First-principles data

| crystal | space group | case | functional | remark | result |
|---|---|---|---|---|---|
| wurtzite AlN | P63mc | Ta on Al's site, charge 0, spin 1, about C3v symmetry, nucleus: Al with 4 N at 1.87 to 1.92 Å, 2.88 Å from the atom with the most spin, mean of 3 alike | DFT-HSE06 | - | quadrupole coupling constant C_Q(²⁷Al) -3.50 MHz; quadrupolar asymmetry parameter η_Q 0.52; spin density integrated over the atom's Voronoi cell 0.034 electrons; atomic s spin population ρ_s (PAW sphere) 0.002 electrons; atomic p spin population ρ_p (PAW sphere) 0.001 electrons; integrated d spin density inside the atomic PAW sphere 0.008 electrons |
| α-Al2O3 | R-3c | Zn on Al's site next to interstitial H, charge +1, spin 1/2, about C1 symmetry, nucleus: Al with 6 O at 1.84 to 1.95 Å, 1.93 Å from the atom with the most spin | PBEsol on HSE06 geometries | the sign means little, as η is near 1 | quadrupole coupling constant C_Q(²⁷Al) 2.47 MHz |